crystal	symmetry	theory	heat of formation [eV atom⁻¹]
C6H18B3Cl6N3Si3	R3c	r²SCAN+rVV10	-0.64
Tl₃Bi₂NpS₆	C2/m	r²SCAN+rVV10	-0.83
potassium thiobenzoate	C2/c	r²SCAN+rVV10	-0.28
Li₂PtGa₂	R3̄m	r²SCAN	-0.67